{"formula": "L12 TiAl3", "sg": "Pm-3m, cubic", "xc": "optB86b-vdW", "mean atomic volume [Å³ per atom]": 15.6}
{"formula": "ordered Al0.25Ga0.75Se", "sg": "C2, monoclinic", "xc": "LDA", "formation energy per atom [eV per atom]": -0.50}
{"formula": "Rb2ZrClI2Br3", "sg": "Fmm2, orthorhombic", "xc": "PET-MAD-S 1.6 (machine-learned potential)", "highest Γ-point phonon frequency of the simulation cell [cm-1]": 307.7}
{"formula": "Ga5Al2SbAs6", "sg": "R3m, rhombohedral", "xc": "r2SCAN", "formation energy per atom [eV per atom]": -0.45}
{"formula": "NiP", "sg": "Cmcm, orthorhombic", "xc": "r2SCAN", "remark": "without LO-TO splitting", "top zone-centre optical mode [cm-1]": 314}
{"formula": "Be3CdZn2Te6", "sg": "P3m1, trigonal", "xc": "r2SCAN", "a-axis length [Å]": 4.188, "c-axis length [Å]": 21.01, "volumetric mass density [g/cc]": 5.389, "average nearest-neighbor distance ⟨d_NN⟩ [Å]": 2.533}
{"formula": "HfFe5", "sg": "Cmmm, orthorhombic", "xc": "SevenNet-0 (machine-learned potential)", "remark": "doubtful: it relaxed to a cell whose proportions differ from the given one's by over 8%", "mean atomic volume [Å³ per atom]": 12.9}
{"formula": "ScZnIn", "sg": "F-43m, cubic", "xc": "HSE12s", "softest optical mode frequency at q = 0 (negative if unstable) [cm-1]": 167.0}
{"formula": "ordered Sr0.5Ca0.5N2", "sg": "C2, monoclinic", "xc": "HSE03", "mean atomic volume [Å³ per atom]": 14.2}
{"formula": "AgAlSiO4", "sg": "I-4", "xc": "r2SCAN", "softest optical mode frequency at q = 0 (negative if unstable) [cm-1]": 75.26, "orientation-averaged phonon thermal conductivity at room temperature [W/(m·K)]": 3.773, "in-plane (⊥ c) lattice thermal conductivity at room temperature [W/(m·K)]": 3.906, "phonon thermal conductivity along the c-axis at room temperature [W/(m·K)]": 3.506, "isotopically pure lattice thermal conductivity κ_pure at room temperature, averaged over x, y and z [W/(m·K)]": 3.780}
{"formula": "MgGa2GeN4", "sg": "I-42m, tetragonal", "xc": "LDA", "formation energy per atom [eV per atom]": -0.82}
{"formula": "MgCd5S4Se2", "sg": "Cm, monoclinic", "xc": "PBEsol", "formation energy per atom [eV per atom]": -0.73}
{"formula": "Ge2Si", "sg": "Imm2", "xc": "PET-OMAD-S (machine-learned potential)", "mean atomic volume [Å³ per atom]": 21.7}
{"formula": "BiSbAlS4Cl", "sg": "Cm, monoclinic", "xc": "r2SCAN+D3(BJ)", "remark": "without LO-TO splitting", "top zone-centre optical mode [cm-1]": 364}
{"formula": "ScZn2SbS5O", "sg": "P1, triclinic", "xc": "PBEsol", "m_h* (harmonic average over directions) [m0]": 1.021, "arithmetic mean of the Voigt and Reuss shear moduli [GPa]": 31.20, "E_VRH [GPa]": 83.14, "highest Γ-point phonon frequency of the simulation cell [cm-1]": 549.5, "mixing energy relative to ScZn2SbO6 and ScZn2SbS6 in the R3 structure [meV atom⁻¹]": 13.93, "isotropic Poisson ratio (VRH)": 0.332}
{"formula": "BaLaNi2Bi2", "sg": "P-3m1, trigonal", "xc": "PBEsol+DMFT", "remark": "doubtful: differences from other cells or methods may come from unequal k-meshes, smearings or other settings", "mass enhancement factor": 1.445}
{"formula": "BaZnIn3", "sg": "I4mm, tetragonal", "xc": "LDA", "DOS near E_F (about ±0.2 eV) [states/eV per atom]": 0.353}
{"formula": "ZnInCd3", "sg": "Cm", "xc": "OFR2", "mean atomic volume [Å³ per atom]": 22.4}
{"formula": "Pb4Ir2Pt2C3N", "sg": "Fmmm, orthorhombic", "xc": "LAK", "remark": "doubtful: it includes the strain energy of another functional's geometry", "formation energy per atom [eV per atom]": 0.57}
{"formula": "AgCu5", "sg": "R32, rhombohedral", "xc": "LDA", "remark": "doubtful: it includes the strain energy of another functional's geometry", "formation energy per atom [eV per atom]": 0.10}
{"formula": "SbAsO4", "sg": "I41/a, tetragonal", "xc": "LDA", "stiffness matrix element C13 [GPa]": 106.1, "stiffness matrix element C33 [GPa]": 202.7, "stiffness matrix element C44 [GPa]": 1.02, "isotropic Poisson ratio (VRH)": 0.446}
{"formula": "NiCu2In4", "sg": "R-3m, rhombohedral", "case": "(0001) plane strained biaxially by +3%", "xc": "r2SCAN", "remark": "doubtful", "strain-induced change in total energy [meV atom⁻¹]": 10.09}
{"formula": "Ti4PdAg3", "sg": "P4/mmm, tetragonal", "xc": "WC", "DOS near E_F (about ±0.2 eV) [states/eV per atom]": 1.237}
{"formula": "YAuAg", "sg": "Cmcm, orthorhombic", "xc": "PBEsol", "formation energy per atom [eV per atom]": -0.64}